When a molybdenum dopant on an aluminum site in rhombohedral AlTi₃C in R3̄m (1/7 substitution) is calculated with PET-OMat-S (machine-learned potential), the substitution energy is 1.83 eV.
When a silicon dopant on an arsenic site (site 2 of 6) in monoclinic GaIn₆PAs₆ in Cm (1/18 substitution) is calculated with DFT (PBEsol), the substitution energy is 1.40 eV.